DFT-r2SCAN gives RuPtAg (#129) a bare plasma frequency ωpl of 6.33 eV, a root-mean-square Fermi velocity of 6.08 ×10⁵ m/s, a figure of merit ρ0λ of 7.77 ×10⁻¹⁶ Ω m², a min. plasma freq. of 3.93 eV, a maximum plasma energy ħω_p of 7.24 eV and a resistivity × MFP along the best axis of 5.99 ×10⁻¹⁶ Ω m².
DFT-r2SCAN gives Rh2AuSi4 (#166) a bare plasma frequency ωpl of 6.34 eV, a root-mean-square Fermi velocity of 8.68 ×10⁵ m/s, a figure of merit ρ0λ of 10.9 ×10⁻¹⁶ Ω m², a min. plasma freq. of 4.35 eV, a maximum plasma energy ħω_p of 7.12 eV and a resistivity × MFP along the best axis of 8.71 ×10⁻¹⁶ Ω m².
DFT-r2SCAN predicts that CrFeNi (#107) has a bare plasma frequency ωpl of 2.02 eV, a root-mean-square Fermi velocity of 2.17 ×10⁵ m/s, a figure of merit ρ0λ of 30.8 ×10⁻¹⁶ Ω m², a min. plasma freq. of 1.73 eV, a maximum plasma energy ħω_p of 2.15 eV and a resistivity × MFP along the best axis of 26.7 ×10⁻¹⁶ Ω m².
DFT-r2SCAN gives Mg2Co5SnB2 (P4/mbm) a bare plasma frequency ωpl of 2.06 eV, a root-mean-square Fermi velocity of 2.56 ×10⁵ m/s, a figure of merit ρ0λ of 33.5 ×10⁻¹⁶ Ω m², a min. plasma freq. of 1.57 eV, a maximum plasma energy ħω_p of 2.79 eV and a resistivity × MFP along the best axis of 19.1 ×10⁻¹⁶ Ω m².
DFT-r2SCAN predicts that Ba3Cu6Ga5 (#71) has a bare plasma frequency ωpl of 3.43 eV, a root-mean-square Fermi velocity of 4.00 ×10⁵ m/s, a figure of merit ρ0λ of 19.5 ×10⁻¹⁶ Ω m², a min. plasma freq. of 2.43 eV, a maximum plasma energy ħω_p of 4.46 eV and a resistivity × MFP along the best axis of 12.2 ×10⁻¹⁶ Ω m².
DFT-r2SCAN gives NiZr6Cl15 (Im-3m) a bare plasma frequency ωpl of 1.00 eV, a root-mean-square Fermi velocity of 1.46 ×10⁵ m/s, a figure of merit ρ0λ of 75.1 ×10⁻¹⁶ Ω m² and a current spin polarization of 98 %.
DFT-r2SCAN gives Sr2Pd5Ag5 (Pmmm) a bare plasma frequency ωpl of 4.28 eV, a root-mean-square Fermi velocity of 7.48 ×10⁵ m/s, a figure of merit ρ0λ of 21.1 ×10⁻¹⁶ Ω m², a min. plasma freq. of 3.76 eV, a maximum plasma energy ħω_p of 5.14 eV and a resistivity × MFP along the best axis of 16.4 ×10⁻¹⁶ Ω m².
DFT-r2SCAN predicts that Ni2Rh5Pt (I4/mmm) has a bare plasma frequency ωpl of 6.83 eV, a root-mean-square Fermi velocity of 5.03 ×10⁵ m/s, a figure of merit ρ0λ of 5.64 ×10⁻¹⁶ Ω m², a min. plasma freq. of 6.77 eV, a maximum plasma energy ħω_p of 6.96 eV and a resistivity × MFP along the best axis of 5.49 ×10⁻¹⁶ Ω m².
r2SCAN+rVV10 gives Ba3InO (#221) a bare plasma frequency ωpl of 2.82 eV, a root-mean-square Fermi velocity of 3.87 ×10⁵ m/s, a figure of merit ρ0λ of 25.6 ×10⁻¹⁶ Ω m² and a current spin polarization of -51 %.
DFT-r2SCAN predicts that W4Cr9 (#166) has a bare plasma frequency ωpl of 2.34 eV, a root-mean-square Fermi velocity of 2.09 ×10⁵ m/s, a figure of merit ρ0λ of 21.3 ×10⁻¹⁶ Ω m², a min. plasma freq. of 1.90 eV, a maximum plasma energy ħω_p of 2.53 eV and a resistivity × MFP along the best axis of 19.2 ×10⁻¹⁶ Ω m².
DFT-r2SCAN predicts that Ca5Zn2 (C2/c) has a bare plasma frequency ωpl of 2.67 eV, a root-mean-square Fermi velocity of 3.13 ×10⁵ m/s, a figure of merit ρ0λ of 23.5 ×10⁻¹⁶ Ω m², a min. plasma freq. of 2.30 eV, a maximum plasma energy ħω_p of 3.02 eV and a resistivity × MFP along the best axis of 19.5 ×10⁻¹⁶ Ω m².
DFT-r2SCAN predicts that Sc3NbNi8 (#160) has a bare plasma frequency ωpl of 2.28 eV, a root-mean-square Fermi velocity of 1.76 ×10⁵ m/s, a figure of merit ρ0λ of 19.8 ×10⁻¹⁶ Ω m², a min. plasma freq. of 1.95 eV, a maximum plasma energy ħω_p of 2.43 eV and a resistivity × MFP along the best axis of 17.8 ×10⁻¹⁶ Ω m².
DFT-r2SCAN gives La3Mg4Cu4 (#71) a bare plasma frequency ωpl of 3.37 eV, a root-mean-square Fermi velocity of 3.65 ×10⁵ m/s, a figure of merit ρ0λ of 17.1 ×10⁻¹⁶ Ω m², a min. plasma freq. of 3.00 eV, a maximum plasma energy ħω_p of 3.96 eV and a resistivity × MFP along the best axis of 12.7 ×10⁻¹⁶ Ω m².
DFT-r2SCAN predicts that WNi5Zn4 (#123) has a bare plasma frequency ωpl of 4.84 eV, a root-mean-square Fermi velocity of 5.12 ×10⁵ m/s, a figure of merit ρ0λ of 11.8 ×10⁻¹⁶ Ω m², a min. plasma freq. of 4.77 eV, a maximum plasma energy ħω_p of 4.98 eV and a resistivity × MFP along the best axis of 11.2 ×10⁻¹⁶ Ω m².
DFT-r2SCAN predicts that HfVPd14 (#123) has a bare plasma frequency ωpl of 3.81 eV, a root-mean-square Fermi velocity of 2.84 ×10⁵ m/s, a figure of merit ρ0λ of 11.5 ×10⁻¹⁶ Ω m², a min. plasma freq. of 3.32 eV, a maximum plasma energy ħω_p of 4.03 eV and a resistivity × MFP along the best axis of 10.4 ×10⁻¹⁶ Ω m².
DFT-r2SCAN predicts that Nb4Au2CN (P-3m1) has a bare plasma frequency ωpl of 4.44 eV, a root-mean-square Fermi velocity of 4.72 ×10⁵ m/s, a figure of merit ρ0λ of 12.5 ×10⁻¹⁶ Ω m², a min. plasma freq. of 3.82 eV, a maximum plasma energy ħω_p of 4.72 eV and a resistivity × MFP along the best axis of 10.7 ×10⁻¹⁶ Ω m².
DFT-r2SCAN predicts that TaAu3 (Pmmn) has a bare plasma frequency ωpl of 3.27 eV, a root-mean-square Fermi velocity of 4.71 ×10⁵ m/s, a figure of merit ρ0λ of 22.8 ×10⁻¹⁶ Ω m², a min. plasma freq. of 2.66 eV, a maximum plasma energy ħω_p of 3.92 eV and a resistivity × MFP along the best axis of 17.3 ×10⁻¹⁶ Ω m².
DFT-r2SCAN predicts that Ni5GeSb (#123) has a bare plasma frequency ωpl of 3.65 eV, a root-mean-square Fermi velocity of 3.67 ×10⁵ m/s, a figure of merit ρ0λ of 14.6 ×10⁻¹⁶ Ω m², a min. plasma freq. of 3.55 eV, a maximum plasma energy ħω_p of 3.70 eV and a resistivity × MFP along the best axis of 14.3 ×10⁻¹⁶ Ω m².
DFT-r2SCAN predicts that beta1-PdZn has a bare plasma frequency ωpl of 7.46 eV, a root-mean-square Fermi velocity of 10.2 ×10⁵ m/s, a figure of merit ρ0λ of 9.29 ×10⁻¹⁶ Ω m², a min. plasma freq. of 6.37 eV, a maximum plasma energy ħω_p of 7.95 eV and a resistivity × MFP along the best axis of 7.97 ×10⁻¹⁶ Ω m².
DFT-r2SCAN predicts that DyMnSi (#62) has a bare plasma frequency ωpl of 1.89 eV, a root-mean-square Fermi velocity of 1.85 ×10⁵ m/s, a figure of merit ρ0λ of 27.6 ×10⁻¹⁶ Ω m², a min. plasma freq. of 1.58 eV, a maximum plasma energy ħω_p of 2.20 eV and a resistivity × MFP along the best axis of 20.4 ×10⁻¹⁶ Ω m².
DFT-r2SCAN gives Rh4In3Ga (#123) a bare plasma frequency ωpl of 4.99 eV, a root-mean-square Fermi velocity of 7.22 ×10⁵ m/s, a figure of merit ρ0λ of 16.1 ×10⁻¹⁶ Ω m², a min. plasma freq. of 4.79 eV, a maximum plasma energy ħω_p of 5.36 eV and a resistivity × MFP along the best axis of 12.6 ×10⁻¹⁶ Ω m².
DFT-r2SCAN predicts that CrNi5Pd2 (#139) has a bare plasma frequency ωpl of 4.38 eV, a root-mean-square Fermi velocity of 2.95 ×10⁵ m/s, a figure of merit ρ0λ of 8.66 ×10⁻¹⁶ Ω m², a min. plasma freq. of 3.46 eV, a maximum plasma energy ħω_p of 4.78 eV and a resistivity × MFP along the best axis of 7.48 ×10⁻¹⁶ Ω m².
DFT-r2SCAN predicts that Au6ZnBi (#123) has a bare plasma frequency ωpl of 5.82 eV, a root-mean-square Fermi velocity of 8.12 ×10⁵ m/s, a figure of merit ρ0λ of 12.6 ×10⁻¹⁶ Ω m², a min. plasma freq. of 5.12 eV, a maximum plasma energy ħω_p of 6.14 eV and a resistivity × MFP along the best axis of 11.6 ×10⁻¹⁶ Ω m².
DFT-r2SCAN gives Y2NbFeSi2 (#115) a bare plasma frequency ωpl of 2.61 eV, a root-mean-square Fermi velocity of 2.91 ×10⁵ m/s, a figure of merit ρ0λ of 22.4 ×10⁻¹⁶ Ω m² and a current spin polarization of -6 %.